compound, case, functional, remark, result
F on O's site in amorphous In-Ga oxide (In:Ga = 1:5), "at an O site originally bonded to Ga at 1.91 Å, Ga at 2.06 Å, Ga at 2.07 Å, In at 2.33 Å", HSE06, a learned potential made the glass; not checked against measurements; one site in one model, "Fermi level, counted upwards from the conduction band minimum, at which the ion takes two electrons and parts into a neutral O vacancy and a distant ion (charge +1) 0.57 eV"
amorphous gallium zinc oxide with an atomic Ga:Zn ratio of 5:1, "Zn atom (bonded to 4 O; 3.70 Å from the defect) at interstitial H (charge -1; as a hydroxyl; nearest metals Ga at 2.3 Å, Ga at 2.6 Å, Ga at 2.7 Å, Zn at 3.0 Å and Ga at 3.2 Å)", r2SCAN, "not checked against measurements; a learned potential made the glass; metals trap two of the electrons; includes a lasting rearrangement of the glass; without the cell's charged background, about 0.2 eV higher per unit of positive charge; with the core hole its sign may differ", initial-state Zn 1s binding-energy shift (relative to its element's mean in the defect-free film) 0.37 eV; initial-state Zn 1s binding-energy shift (relative to the same atom without the defect) -0.12 eV